| Crystal | Space group | System | Method | Remark | Result |
|---|---|---|---|---|---|
| Ag₂CaLi₂As₂ | R3̄m | +0.75% uniaxial strain along [0001] | PBEsol | - | density of electronic states g(E) within roughly 0.2 eV on either side of the Fermi level 0.135 states/eV per atom; total energy per atom referenced to zero strain 0.207 meV per atom; applied uniaxial stress (σ > 0 for tension) 0.606 GPa |
| NbBaS₃ | Pm3̄m | - | r2SCAN | - | density of electronic states g(E) within roughly 0.2 eV on either side of the Fermi level 0.279 states/eV per atom |
| PtNbS₄ | P2/m | - | MN12-SX | - | density of electronic states g(E) within roughly 0.2 eV on either side of the Fermi level 0.334 states/eV per atom |
| Ir₃UB₂ | P6/mmm | +1.5% uniaxial strain along [0001] | LDA | - | density of electronic states g(E) within roughly 0.2 eV on either side of the Fermi level 1.323 states/eV per atom; spin polarisation near the Fermi level 68.59 %; largest local magnetic moment (spin contribution) 1.669 μB; total energy per atom referenced to zero strain 2.093 meV per atom; applied uniaxial stress (σ > 0 for tension) 3.820 GPa |
| Ge₃Pb₆C | R3m | - | LAK | - | density of electronic states g(E) within roughly 0.2 eV on either side of the Fermi level 0.227 states/eV per atom |
| IrRbAsO₆ | P312 | - | r2SCAN | - | density of electronic states g(E) within roughly 0.2 eV on either side of the Fermi level 0.275 states/eV per atom; spin polarisation near the Fermi level 72.90 %; largest local magnetic moment (spin contribution) 1.425 μB |
| ZrS | P4/nmm | -3% biaxial strain in the (110) plane | r2SCAN | - | density of electronic states g(E) within roughly 0.2 eV on either side of the Fermi level 0.607 states/eV per atom; avg. Fermi velocity vF 5.051 10⁵ m/s; total energy per atom referenced to zero strain 34.70 meV per atom; average in-plane stress (tensile positive) -11.13 GPa |
| IrLaSi₂ | Cmcm | - | TM | - | density of electronic states g(E) within roughly 0.2 eV on either side of the Fermi level 0.534 states/eV per atom |
| TiWCSi | R3m | +2.4% biaxial strain in the (0001) plane | HSE06 | - | density of electronic states g(E) within roughly 0.2 eV on either side of the Fermi level 0.423 states/eV per atom; avg. Fermi velocity vF 4.418 10⁵ m/s |
| ReTa₄ | I4/m | - | LDA (VWN) | - | density of electronic states g(E) within roughly 0.2 eV on either side of the Fermi level 0.812 states/eV per atom |
| Nb₂B₃ | Cmcm | - | OFR2 | - | density of electronic states g(E) within roughly 0.2 eV on either side of the Fermi level 0.277 states/eV per atom |
| LiEuBi | P63/mmc | - | PBEsol | - | density of electronic states g(E) within roughly 0.2 eV on either side of the Fermi level 2.198 states/eV per atom; spin polarisation near the Fermi level 99.09 %; largest local magnetic moment (spin contribution) 6.618 μB |
| Tl₅Hf₄Sc | P4/mmm | on the lattice of ScTi4Tl5 | PBEsol | doubtful | density of electronic states g(E) within roughly 0.2 eV on either side of the Fermi level 0.686 states/eV per atom |
| CaAs | P6₃/mmc | started as wurtzite | PBEsol | - | density of electronic states g(E) within roughly 0.2 eV on either side of the Fermi level 1.469 states/eV per atom; avg. Fermi velocity vF 2.149 10⁵ m/s; energy per atom referenced to the P6̄2m structure 536.8 meV per atom |
| BaCeMn2O6 | P4/mmm | - | r2SCAN | - | density of electronic states g(E) within roughly 0.2 eV on either side of the Fermi level 0.523 states/eV per atom; spin polarisation near the Fermi level 100 %; largest local magnetic moment (spin contribution) 3.457 μB |
| Pb₂V₃TiGe₂ | P3m1 | - | PBEsol | - | density of electronic states g(E) within roughly 0.2 eV on either side of the Fermi level 0.706 states/eV per atom; spin polarisation near the Fermi level -2.21 %; largest local magnetic moment (spin contribution) 0.277 μB |
| CdPbZr₄C₂ | P6̄m2 | on the lattice of Zr4GeCdC2 | rSCAN | - | density of electronic states g(E) within roughly 0.2 eV on either side of the Fermi level 0.469 states/eV per atom |
| ZrVS2Se2 | P-6m2 | - | r2SCAN | - | density of electronic states g(E) within roughly 0.2 eV on either side of the Fermi level 0.195 states/eV per atom; spin polarisation near the Fermi level 58.42 %; largest local magnetic moment (spin contribution) 1.255 μB |
| L10 RhV | - | +2% uniaxial strain along [100] | optB88-vdW | - | density of electronic states g(E) within roughly 0.2 eV on either side of the Fermi level 1.163 states/eV per atom; avg. Fermi velocity vF 4.156 10⁵ m/s; total energy per atom referenced to zero strain 4.751 meV per atom; applied uniaxial stress (σ > 0 for tension) 5.554 GPa |
| TaAsTe | P4/nmm | on the lattice of TaAsSe | PBEsol | - | density of electronic states g(E) within roughly 0.2 eV on either side of the Fermi level 0.736 states/eV per atom |
| AgCuCoSn | Pmmm | +3% shear strain between [010] and [100] | r2SCAN | - | density of electronic states g(E) within roughly 0.2 eV on either side of the Fermi level 0.619 states/eV per atom; avg. Fermi velocity vF 3.809 10⁵ m/s; total energy per atom referenced to zero strain 3.602 meV per atom; τ_shear 2.649 GPa |
| SnIn₂Fe₆Sb | P6̄m2 | on the lattice of Pd6In2SnSb | PBEsol | - | density of electronic states g(E) within roughly 0.2 eV on either side of the Fermi level 0.868 states/eV per atom; spin polarisation near the Fermi level -52.65 %; largest local magnetic moment (spin contribution) 2.649 μB |
| Ba2SnBi2 | Immm | - | HSE06 | - | density of electronic states g(E) within roughly 0.2 eV on either side of the Fermi level 0.357 states/eV per atom |
| Sc2InO | R-3m | - | PBEsol | - | density of electronic states g(E) within roughly 0.2 eV on either side of the Fermi level 0.297 states/eV per atom; avg. Fermi velocity vF 5.029 10⁵ m/s |
| Ga₅Cu₃Ru | I4̄m2 | at 20 GPa | TPSS | doubtful | density of electronic states g(E) within roughly 0.2 eV on either side of the Fermi level 0.385 states/eV per atom |
| TaPdF₆ | Fm3̄m | at 6 GPa | PBEsol | doubtful: the average over energy may be far from the value at the Fermi level itself, and can even change the other way | density of electronic states g(E) within roughly 0.2 eV on either side of the Fermi level 0.870 states/eV per atom |
| PtNiPd₂Ge₂ | P4̄m2 | on the lattice of Pd2CoNiGe2 | LDA | - | density of electronic states g(E) within roughly 0.2 eV on either side of the Fermi level 0.171 states/eV per atom |
| Ni₂TiSi₆ | P3̄m1 | -1% biaxial strain in the (0001) plane | r2SCAN | - | density of electronic states g(E) within roughly 0.2 eV on either side of the Fermi level 0.349 states/eV per atom; total energy per atom referenced to zero strain 3.021 meV per atom; average in-plane stress (tensile positive) -3.423 GPa |
| ZnMg₂Sb₂ | P3m1 | - | optB88-vdW | - | density of electronic states g(E) within roughly 0.2 eV on either side of the Fermi level 0.109 states/eV per atom |
| Ga₂In₃Sb₅ | P4/mmm | - | SCAN+rVV10 | - | density of electronic states g(E) within roughly 0.2 eV on either side of the Fermi level 0.506 states/eV per atom |
| ReNb₈ | I4/mmm | - | LDA | - | density of electronic states g(E) within roughly 0.2 eV on either side of the Fermi level 1.135 states/eV per atom |
| CoPtNi2Si5 | Imm2 | +4.5% biaxial strain in the (001) plane, other dimensions held | TM | - | density of electronic states g(E) within roughly 0.2 eV on either side of the Fermi level 0.445 states/eV per atom |